First-principles data

Crystal & Space group & Case & Theory & m$_e$* [mₑ] \\
\hline
orthorhombic CdZn$_4$S$_2$Se$_3$ & Imm2, No. 44 & -3% biaxial (100) strain at constant perpendicular cell length & HSE06 & 0.16 \\
C6H7NO3 & P21/m & at 6 GPa & r2SCAN+rVV10 & 2.57 \\